Calculated properties

Mn substituting for Si at the coincidence interface of tetragonal WSi₂(110) with Ti-terminated TiN(111) (site of lowest segregation energy, one solute atom per 0.71 nm², near-coincidence match of 4:9 surface cells, in-plane rotation 0.2°, misfit accommodated by straining TiN 1.2% and 0.4%) was studied in r2SCAN meta-GGA (remark: an idealized interface, with no sites tried inside the TiN), where its shortest Mn-Si distance from the solute equals 2.53 Å, its shortest Mn-W distance from the solute equals 2.65 Å, its shortest Mn-Ti distance from the solute equals 2.70 Å, its Bader charge of the Mn solute equals 0.18 e, its Hirshfeld magnetic moment of the Mn solute equals 3.30 μB and its Voronoi volume of the Mn solute equals 14.4 Å³.
Within r2SCAN meta-GGA, Mn substituting for Sc at the coincidence interface of Al₃Sc(111) with Si-terminated 3C-SiC(111) (site of lowest segregation energy, one solute atom per 1.16 nm², near-coincidence match of 4:13 surface cells, in-plane rotation 13.9°, misfit accommodated by straining SiC 4.1% and 4.1%) (remark: an idealized interface, with no sites tried inside the SiC) is found to have a shortest Mn-Si distance from the solute of 2.58 Å, a shortest Mn-Al distance from the solute of 2.66 Å, a Bader charge of the Mn solute of -0.31 e, a Hirshfeld magnetic moment of the Mn solute of 2.93 μB and a Voronoi volume of the Mn solute of 15.3 Å³.
Mn substituting for Ti at the (131) twin boundary in C54 TiSi2 (most stable site, one solute atom per 0.73 nm², with a the shortest axis and c the longest) was studied in r2SCAN meta-GGA, where its shortest Mn-Si distance from the solute equals 2.43 Å, its shortest Mn-Ti distance from the solute equals 3.04 Å, its Bader charge of the Mn solute equals 0.22 e, its Hirshfeld magnetic moment of the Mn solute equals 2.13 μB and its Voronoi volume of the Mn solute equals 13.0 Å³.